First-principles data

LDA predicts that a sheet of GeSe has an ionisation energy of 4.40 eV.
rSCAN predicts that a 2D sheet of TiPbBr6 [R3] (thickness of 4 layers) (remark: doubtful) has an ionisation energy of 7.23 eV.
PBE gives the (100) surface of LaCuOS [P4/nmm] (6.0 Å film) an ionisation energy of 3.64 eV.
PBE+D3(BJ) predicts that a 2D sheet of InTe [R3m] (thickness of 3 layers) (remark: doubtful) has an ionisation energy of 4.89 eV.